Simulation summary

formula	space group	system	theory	calculated band gap [eV]
ordered Ta$_{0.25}$Nb$_{0.75}$Se$_2$	R-3m	-	rVV10	0.00
HgPdAu$_6$	I4/mmm	-	HSEsol	0.00
Ba$_2$SbBr	P4/mmm	-	SOGGA	0.00
Cd5SSe3Te	R3m	+2.4% uniaxial strain along [11-20], other dimensions held	HSE06	0.74